Simulation summary

Within r2SCAN+U, with Ce³⁺ and U = 5 eV, Ce$_2$S$_5$Sn [Pbam, no. 55] (U: 5, valence: 3) is found to have a r2SCAN+U energy of the highest occupied 4f state of -2.4 eV and a r2SCAN+U energy of the lowest unoccupied 4f state of 3.5 eV.